Computed values

transition-state theory on r2SCAN+rVV10 predicts that the reaction Si-O + H2S → Si-SH + H-O of one molecule with one Si-O bond in porous organosilicate glass (SiCOH) with two methyl groups to three Si (modelled as Si27C18O45H54) (at one 1.63 Å bond picked as typical, with the attacked Si bonded to 3 O and 1 C, and the leaving O to 2 Si at an angle of 143° to the bond) (remark: not checked against measurements; the glass is a bond-switching model; rough, as the saddle's unstable mode wasn't resolved; no tunnelling or back reaction) has a common logarithm of the preexponential factor A in s⁻¹ (T = 25 °C, zero-point contribution included) of 9.9, a log10 of the first-order rate constant in s⁻¹ at 400 °C for a molecule adjacent to the bond of -7.2, a base-10 logarithm of the per-bond reaction rate in s⁻¹ under equilibrium with the gas phase (p = 1 bar, T = 400 °C) of -11.1, a common logarithm of the preexponential factor A in s⁻¹ (T = 400 °C, zero-point contribution included) of 10.2, a log10 of the first-order rate constant in s⁻¹ at 900 °C for a molecule adjacent to the bond of 0.3 and a base-10 logarithm of the per-bond reaction rate in s⁻¹ under equilibrium with the gas phase (p = 1 bar, T = 900 °C) of -4.3.

transition-state theory on r2SCAN+rVV10 gives the reaction Si-O + H2S → Si-SH + H-O of one molecule with one Si-O bond in hydrogen-free a-SiOC containing 9 at.% carbon (Si42C10O64 cell) (attack on Si bonded to 3 O and 1 C, cleaving one 1.68 Å bond to O that bridges 2 Si at 125°, site chosen for low TS energy) (remark: not checked against measurements; the glass is a bond-switching model; no tunnelling or back reaction) a common logarithm of the preexponential factor A in s⁻¹ (T = 900 °C, zero-point contribution included) of 11.3.

transition-state theory on r2SCAN+rVV10 gives the reaction Si-O + HBr → Si-Br + H-O of one molecule with one Si-O bond in a-SiO2 with OH:Si = 1:6 (Si36O75H6 cell) (one typical bond, r = 1.61 Å, θ(Si–O–Si) = 156°, nearest neighbors of attacked Si: 4 O, of leaving O: 2 Si) (remark: not checked against measurements; the glass is a bond-switching model; no tunnelling or back reaction) a common logarithm of the preexponential factor A in s⁻¹ (T = 900 °C, zero-point contribution included) of 11.7.